Computed values

When the reaction Si-H* + SnCl4 → Si-SnCl3* + HCl on Si(110) covered by a monolayer of hydrogen (one atom bound to each uppermost Si) (10 Pa gas pressure, 1.25 nm² cell) is calculated with transition-state theory on rev-vdW-DF2//r2SCAN+rVV10 (remark: this method missed its lab check on sticking probabilities; with estimated vibrations), the log10 k_fwd (k_fwd in s⁻¹, adsorbed reactant) at 250 °C is -3.7.
We ran r2SCAN-D4//ωB97X-D3(BJ) on the gas-phase reaction Hf(CH3O)(MeCp)2(CH3) + cyclo[NHSiH2NHSiH2] → Hf(cyclo[NSiH2NHSiH2])(CH3O)(MeCp)(CH3) + MeCpH (second reactant: a molecular model of a silazane ring of two Si; surface modeled: silicon nitride; MeCpH: 1-methylcyclopentadiene) (remark: not checked against measurements; a structure keeps a stray imaginary mode) and found that its enthalpy change from reactants to products at 298 K is 33.7 kJ mol⁻¹.
When Ni2GeP [Pbcm] (DFT structure at the r2SCAN level, a axis longest and c shortest) is calculated with r2SCAN + Boltzmann transport with a constant relaxation time (remark: this method missed its lab check on Hall coefficients for a constant mean free path), the ordinary Hall coefficient R0 at 295 K in a weak field parallel to a (negative for electron-like carriers) is 1.07 ×10⁻¹⁰ m³/C, the ordinary Hall coefficient for B ∥ b and ωcτ ≪ 1 at 295 K (RH < 0 for electrons) is 0.230 ×10⁻¹⁰ m³/C, the ordinary Hall coefficient R0 in the low-field limit (T = 295 K, H ∥ c, negative for electrons) is -1.23 ×10⁻¹⁰ m³/C and the direction-averaged ordinary low-field Hall coefficient RH at 295 K (negative for electrons) is 0.023 ×10⁻¹⁰ m³/C.
When an O vacancy with added F near the interface of amorphous Al2O3 on amorphous InGaZnO4 (1.4 Å into the amorphous Al2O3 from interface 2) is calculated with r2SCAN (remark: one site in one model; not checked against measurements), the binding energy of F relative to a free F atom (positive if bound), charge state +1 before and after binding is 7.64 eV.
When loss of one H atom from adsorbed AlH2(CH3) to the surface, forming AlH(CH3)* and H*, on Al-terminated Al3Ta(110) is calculated with r2SCAN+rVV10//rev-vdW-DF2 (remark: this method puts whole depositions too far uphill), the energy of reaction with all species adsorbed separately is 0.77 eV.
We ran r2SCAN with spin–orbit coupling on CaF2-type PtGa2 (remark: not checked against measurements; the phonons aren't converged) and found that its resistivity–mean free path product, constant-λ approximation is 8.44 ×10⁻¹⁶ Ω m².
We ran r2SCAN+rVV10 on the reaction Mo(C6H6)2 → C12H11Mo* + H* (by C-H scission) at a full inhibitor layer of (dimethylamino)trimethylsilane (bound by SiMe3(NMe2) → SiC5H14N* + ½ H2; 2.0 per nm²), less one molecule per cell, on bare Mo(110) (1.54 nm² cell) (remark: not checked against measurements; a structure isn't fully relaxed) and found that its transition-state energy relative to the separated reactants is -2.97 eV, its ΔETS, inhibited minus uninhibited surface, each at its best site is 0.38 eV and its energy change of reaction from isolated reactants to adsorbed products is -3.64 eV.
We ran rev-vdW-DF2 on Ru(0001) with adsorbed SiCl4 and found that its vibrational zero-point energy change accompanying adsorption is 0.01 eV, its net adsorbate charge (Bader partitioning of the electron density) is -0.04 e, its ΔΦ_ads at an area of 1.02 nm² per adsorbate is -1.02 eV and its top harmonic vibrational frequency of the adsorbed species is 581 cm⁻¹.
We ran optB88-vdW//r2SCAN+rVV10 on the reaction Mo(PhEt)2 → Mo(PhEt)* + PhEt* (Mo(PhEt)2 = bis(ethylbenzene)molybdenum) at a full inhibitor layer of acetic acid (bound by AcOH → C2H3O2* + ½ H2; 5.6 per nm²), less one molecule per cell, on bare (100) face of TiN (1.78 nm² of surface per supercell) (remark: not checked against measurements; a spectator ligand has slipped on or left its metal; from a constrained structure, not a true saddle) and found that its transition-state energy relative to the separated reactants is 1.55 eV, its activation barrier relative to the adsorbed state is 2.84 eV and its ΔETS, inhibited minus uninhibited surface, each at its best site is 1.71 eV.
We ran CCSD(T)//ωB97X-D3(BJ) on gaseous ZrCpCl2 (name: dichloro(cyclopentadienyl)zirconium) (remark: not checked against measurements) and found that its VIE is 6.99 eV, its IE_ad is 6.93 eV and its electron affinity (vertical) is 0.76 eV.
We ran BEEF-vdW on rev-vdW-DF2 geometries on an ordered monolayer of the sulfonic acid C4H10O3S (R-SO3H → RSO3* + H*, R = butyl, H* on a surface anion) on pristine α-Al2O3(0001) (Γ = 5.11 molecules nm⁻², 1/cell) (remark: this kind of calculation missed its lab check; such changes were mostly too negative) and found that its ΔΦ (vacuum level shift, no band bending) is -1.96 eV.
When an O atom (bonded to 1 Ga and 2 Zn; to 1 Ga and 3 Zn without the defect; 2.83 Å from the defect) at interstitial H (charge -1; as H on metal; nearest metals Ga at 1.6 Å, Zn at 1.8 Å, Zn at 2.9 Å, Ga at 3.1 Å and Zn at 3.5 Å) in InGaZnO4 (amorphous) is calculated with LAK on r2SCAN geometries (remark: such values missed their lab check; a learned potential made the glass; usually not the lowest form at this charge; includes a lasting rearrangement of the glass), the NQCC C_Q for ¹⁷O is 4.73 MHz.
When the elementary step Ni(CH2CHCH2)* → Ni(CH2CHCH)* + H* on the Ni-terminated (100) surface of δ-Ni2Si (axes b < a < c) is calculated with r2SCAN+rVV10//rev-vdW-DF2 (remark: this method puts whole depositions too far uphill), the energy of reaction with all species adsorbed separately is 0.52 eV.
We ran PBEsol + Landauer transport on the hcp Hf (21-33) twin boundary (remark: the same calculation in r2SCAN missed its lab check) and found that its Sharvin-corrected specific resistance is 2.18 fΩ m², its average reflection probability R is 54.1 % and its G/A (Landauer) is 0.2479 ×10¹⁵ S/m².
When an O atom (bonded to 3 In and 1 Zn; 3.36 Å from the defect) at an O vacancy (charge 0; the missing O was bonded to 2 In and 2 Zn; nearest metals In at 1.8 Å, In at 2.2 Å, Zn at 2.4 Å, Zn at 3.0 Å and Zn at 3.4 Å) in amorphous oxide with a metal composition of In:Ga:Zn = 1:1:4 is calculated with HSE06 on r2SCAN geometries (remark: such values missed their lab check; a learned potential made the glass; it may ionize in a larger cell), the NQCC C_Q for ¹⁷O is -2.59 MHz.
When a Ge_Si center in hafnon (hafnium(IV) silicate) (under the most favourable growth conditions for the dopant, Δμ_Ge = -3.37 eV and Δμ_Si = -7.1 eV relative to the elemental phases) is calculated with r2SCAN with HSE06 band edges (remark: not checked against measurements), the defect formation energy at the valence band maximum (q = 0) is 0.28 eV, the defect formation energy at the valence band maximum (q = -1) is 6.49 eV, the defect formation energy at the valence band maximum (q = -2) is 12.12 eV and the formation energy for EF in the middle of the band gap is 0.28 eV.